Calculations on solid Nb(NMe2)4Cl (hypothetical P21/c molecular crystal with 4 formula units in the primitive cell, packing taken from the Ta analog) with r²SCAN-D4//rev-vdW-DF2 (remark: the same calculation in rev-vdW-DF2 missed its lab check on differences between like compounds) yield a static sublimation energy (no vibrations) of 93.8 kJ/mol, a sublimation enthalpy at 298 K (estimated as the static energy minus 2RT) of 88.8 kJ/mol and a D4 dispersion part of the static sublimation energy of 55.6 kJ/mol.

With r²SCAN+rVV10//rev-vdW-DF2, we obtain for adsorbed AlH(CH₃)Cl on Al/Rh-terminated RhAl(110) (remark: the same calculation in rev-vdW-DF2 missed its lab check) an adsorption energy (negative if bound) of -2.97 eV and a formation energy (against Al(s), CH4(g), HCl(g) and H2(g)) of -2.92 eV.